DFT results

With PET-OMAD-S (machine-learned potential), we obtain for the (11-20) surface of wurtzite CdSe [P63mc] (10.8 Å film) a surface energy of 0.30 J/m². With GGA-PBE, we obtain for the (010) surface plane of HfMoP$_{2}$ [Imm2, orthorhombic] (5.1 Å thick) a surface energy of 2.30 J/m². With SevenNet-l3i5 (machine-learned potential), we obtain for the (0001) surface plane of RuCo$_{2}$ [P$\bar{3}$m1, trigonal] (6.1 Å thick) (remark: not the ground state) a surface energy of 3.93 J/m². Calculations on the (101) surface plane of ZnZr$_{2}$ [I4/mmm, tetragonal] (6.3 Å thick) with GGA-PBE yield a surface energy of 1.63 J/m². With GGA-PBE, we obtain for the (100) surface plane of YGaAlN$_{3}$ [P2$_{1}$, monoclinic] (5.1 Å thick) a surface energy of 1.50 J/m². With PET-OMAD-S (machine-learned potential), we obtain for the (010) surface plane of PtPdSi$_{2}$ [Pmc2$_{1}$, orthorhombic] (18.2 Å thick) a surface energy of 2.12 J/m². With GGA-PBE, we obtain for the (110) surface of CsRb [Pm-3m] (8.1 Å film) a surface energy of 0.07 J/m². Calculations on the (110) surface plane of VAuZn$_{2}$ [P4/mmm, tetragonal] (7.7 Å thick) with PET-OMAD-S (machine-learned potential) yield a surface energy of 1.55 J/m². With MACE-MPA-0 (machine-learned potential), we obtain for the (11$\bar{2}$0) surface plane of SrMn$_{2}$P$_{2}$ [P$\bar{3}$m1, trigonal] (5.7 Å thick) a surface energy of 1.04 J/m². Calculations on the (11$\bar{2}$0) surface plane of ordered Ga$_{0.5}$Al$_{0.5}$P [P3m1, trigonal] (5.7 Å thick) with PBE+D3(BJ) (remark: doubtful: it includes the strain energy of another functional's geometry) yield a surface energy of 1.05 J/m². With SevenNet-l3i5 (machine-learned potential), we obtain for the (110) surface plane of zinc blende ZnO (8.0 Å thick) a surface energy of 0.89 J/m². Calculations on the (0001) surface plane of Mn$_{3}$Sn [P6$_{3}$/mmc, hexagonal] (8.5 Å thick) with GGA-PBE (remark: doubtful: it includes the strain energy of another functional's geometry) yield a surface energy of 1.55 J/m². With GGA-PBEsol, we obtain for the (001) surface plane of tetragonal scheelite bismuth vanadium tetraoxide (8.7 Å thick) a surface energy of 0.46 J/m². Calculations on the (001) surface of Ni3Ga2Sn2 [C2/m] (14.7 Å film) with PET-OMat-S (machine-learned potential) yield a surface energy of 0.83 J/m². Calculations on the (100) surface plane of RhCo [Pmmn, orthorhombic] (6.5 Å thick) with r²SCAN (remark: doubtful: it includes the strain energy of another functional's geometry) yield a surface energy of 2.31 J/m². With PET-MAD-S 1.6 (machine-learned potential), we obtain for the (010) surface plane of TaVO$_{5}$ [P2$_{1}$/m, monoclinic] (7.5 Å thick) a surface energy of 0.58 J/m².